## monoclinic Cd2Zn3Se2Te3 [No. 8]
PET-OMat-S (machine-learned potential) results
formation energy per atom: -0.54 eV per atom

## orthorhombic Fe2Co5Ge [No. 55]
PBEsol results
formation energy per atom: -0.08 eV per atom